formula; system; functional; nearest-neighbor distance averaged over all atoms [angstrom]; slab thickness d between the centres of the outermost atoms [angstrom]; minimum atomic pair distance r_min [angstrom]
CrB-type zirconium monosilicide(010) slab; slab thickness = 9.9 Å; PBEsol; 2.639; 7.406; 2.602